DFT results

Calculations on Zn on Si's site next to interstitial Li in diamond cubic Si (space group Fd-3m) (charge 0, spin 1/2, about C1 symmetry, nucleus: Zn with 4 Si at 2.31 to 2.50 Å and 1 Li at 2.38 Å, part of the defect, 2.5 Å from the atom with the most spin) with HSE (remark: probably depends on the cell's size; the isotropic part lacks core polarization) yield a principal ⁶⁷Zn hyperfine value (smallest in size) of 3.32 MHz, a principal ⁶⁷Zn hyperfine value (middle in size) of -18.2 MHz and a principal ⁶⁷Zn hyperfine value (largest in size) of -20.5 MHz.
With HSE, we obtain for the Ca–Zn complex (Ca(Al)–Zn(Al)) in α-aluminum(III) oxide (space group R-3c) (charge -1, spin 1/2, about C1 symmetry, nucleus: Zn with 5 O at 1.90 to 2.25 Å, part of the defect, 2.33 Å from the atom with the most spin) (remark: the isotropic part lacks core polarization) a principal ⁶⁷Zn hyperfine value (smallest in size) of -14.5 MHz, a principal ⁶⁷Zn hyperfine value (middle in size) of -17.1 MHz and a principal ⁶⁷Zn hyperfine value (largest in size) of -21.9 MHz.